## La2CuZn4Si3 in P-4m2, No. 115
DFT (r2SCAN) results
electrons per atom (filled shells, Zn 3d): 9.9
band centre from the Fermi level (filled shells, Zn 3d): -7.89 eV
electrons per atom (filled shells, Si 3p): 3.6
band centre from the Fermi level (filled shells, Si 3p): -3.20 eV

## KGaGeS4 in P2_1, No. 4
r²SCAN+rVV10 results
electrons per atom (filled shells, K 3p): 6.0
band centre from the valence band top (filled shells, K 3p): -12.65 eV
electrons per atom (filled shells, Ga 4s): 0.9
band centre from the valence band top (filled shells, Ga 4s): -7.15 eV
electrons per atom (filled shells, Ga 4p): 1.7
electrons per atom (filled shells, Ge 4s): 1.2

## GdPoAt in Pmmn, No. 59
r²SCAN+rVV10 results
electrons per atom (filled shells, Gd 5d): 1.8
band centre from the valence band top (filled shells, Gd 5d): -2.32 eV
electrons per atom (filled shells, Gd 4f): 7.1
band centre from the valence band top (filled shells, Gd 4f): -5.38 eV
electrons per atom (filled shells, Po 6p): 4.5
band centre from the valence band top (filled shells, Po 6p): -1.70 eV

## Mn2Co4GaGe in R-3m, No. 166
DFT (r2SCAN) results
electrons per atom (filled shells, Ga 4p): 2.7
band centre from the Fermi level (filled shells, Ga 4p): -3.79 eV
electrons per atom (filled shells, Ge 4s): 1.4
band centre from the Fermi level (filled shells, Ge 4s): -9.93 eV
electrons per atom (filled shells, Ge 4p): 3.2
band centre from the Fermi level (filled shells, Ge 4p): -4.51 eV

## Hf5Ti5Si6 in Amm2, No. 38
DFT (r2SCAN) results
electrons per atom (filled shells, Hf 5d): 3.2
band centre from the Fermi level (filled shells, Hf 5d): -2.24 eV
electrons per atom (filled shells, Ti 3d): 3.0
band centre from the Fermi level (filled shells, Ti 3d): -1.62 eV
electrons per atom (filled shells, Si 3p): 3.1
band centre from the Fermi level (filled shells, Si 3p): -3.12 eV

## Sr2YUS6 in P2_1/c, No. 14
r²SCAN+rVV10 results
electrons per atom (filled shells, Y 4d): 1.8
electrons per atom (filled shells, U 6d): 2.7
electrons per atom (filled shells, U 5f): 2.8
band centre from the valence band top (filled shells, U 5f): -0.91 eV
electrons per atom (filled shells, S 3p): 4.8
band centre from the valence band top (filled shells, S 3p): -1.90 eV

## C16H17NO3S2 in P-1
r²SCAN+rVV10 results
electrons per atom (filled shells, N 2p): 3.2
band centre from the valence band top (filled shells, N 2p): -5.38 eV
electrons per atom (filled shells, S 3p): 4.1
band centre from the valence band top (filled shells, S 3p): -1.88 eV

## YScAs in I4/mmm, No. 139
DFT (r2SCAN) results
electrons per atom (filled shells, As 4p): 4.0
band centre from the Fermi level (filled shells, As 4p): -3.60 eV